First-principles data

Fe_Si in diamond cubic Si [Fd-3m] was studied in DFT (r2SCAN), where its distance from the Fe atom to its nearest neighbour, Si (charge 0) equals 2.36 Å, its displacement of the Fe atom from the lattice site (charge 0) equals 0.03 Å, its distance from the Fe atom to its nearest neighbour, Si (charge -1) equals 2.24 Å and its displacement of the Fe atom from the lattice site (charge -1) equals 0.09 Å.